When CdTiO2S (P4/mmm) is calculated with LDA, the mean atomic volume is 13.9 A^3/atom. We ran LDA on Ni2FeMn (#119) (+2.4% biaxial strain in the (001) plane) (remark: not the ground state) and found that its mean atomic volume is 11.0 A^3/atom.